Calculated properties

silicon (Si) (Fd-3m), ordered substitutional alloy with Ge occupying 1/32 of the Si sites, cell formula Si31Ge, SG I-43m, charge 0, shear plane (111), shear direction [11-2], other σ_ij = 0 by DFT-r2SCAN → true shear stress τ at γ = 1.4% 0.83 GPa, true shear stress τ at γ = 3.5% 2.01 GPa, true shear stress τ at γ = 7% 3.83 GPa, true shear stress τ at γ = 10.5% 5.37 GPa, true shear stress τ at γ = 14% 6.57 GPa, true shear stress τ at γ = 17.5% 7.47 GPa
aluminum nitride (AlN) (P6_3mc), ordered substitutional alloy with C occupying 1/8 of the N sites, wurtzite structure, neutral Al8N7C cell of symmetry Cm, in shear on (10-10) along [-12-10], other stresses relaxed by DFT-r2SCAN (remark: the cell distorts with no load, and only one orientation of that was followed) → true shear stress τ at γ = 21% 17.2 GPa, true shear stress τ at γ = 22.8% 17.1 GPa, true shear stress τ at γ = 24.5% 16.1 GPa